DFT results

| Crystal | Case | Theory | Remark | all-O-site mean energy relative to the global minimum found, q = +1 [eV] | Energy standard deviation across all O sites, charge +1 [eV] |
|---|---|---|---|---|---|
| interstitial H in amorphous Sn-Zn oxide (Sn:Zn = 1:2) | 154-atom sample no. 2 | r2SCAN | a learned potential made the glass; not checked against measurements | 0.78 | 0.37 |
| interstitial H in amorphous In-Sn-Zn oxide (In:Sn:Zn = 4:1:1) | 150-atom sample no. 2 | r2SCAN | a learned potential made the glass; not checked against measurements | 0.80 | 0.38 |